Simulation summary

We ran HSE06-D3(BJ)//r2SCAN+rVV10 on the reaction [C2H2N3]* + HfCp(NMe2)3 → NMe2* + [C2H2N3]Hf(C5H5)(NMe2)2* (HfCp(NMe2)3 = (cyclopentadienyl)tris(dimethylamido)hafnium) at a full inhibitor layer of 1,2,4-triazole (bound by triazole + OH* → C2H2N3* + H2O; 4.2 per nm²), less one molecule per cell, on non-crystalline HfO<sub>2</sub> with 6.7 surface OH groups per square nanometer (1.19 nm² cell) (remark: not checked against measurements; an unconfirmed saddle; one patch of a glass that a learned potential made) and found that its transition-state energy (relative to the separated reactants) is 0.31 eV and its activation barrier (from the adsorbed state) is 1.44 eV.
We ran r2SCAN+rVV10 on the reaction [C4H7O]* + HfCp2Me2 → Me* + [C4H7O]Hf(C5H5)2Me* (HfCp2Me2 = bis(cyclopentadienyl)dimethylhafnium) at a full inhibitor layer of butanal (bound by butanal → C4H7O* + ½ H2; 3.8 per nm²) on pristine Ru(0001) (1.57 nm² cell) (remark: not checked against measurements) and found that its transition-state energy (relative to the separated reactants) is 0.17 eV, its activation barrier (from the adsorbed state) is 0.90 eV and its reaction energy (from the separated reactants to the adsorbed products) is -0.85 eV.
We ran rev-vdW-DF2//r2SCAN+rVV10 on the reaction Ru(CO)3(dmbd·H)* + H2 → RuH(CO)3(dmbd·H)* + H* (with that H on an atom that held the fragment) on TiN(111), with a full layer of O in the places of the next N, and H on one O in three, carrying the product of O-H* + Ru(dmbd)(CO)3 → O-Ru(CO)3(dmbd·H)* (0.93 nm² cell) (remark: not checked against measurements) and found that its transition-state energy (relative to the separated reactants) is 0.01 eV and its reaction energy (from the separated reactants to the adsorbed products) is -0.36 eV.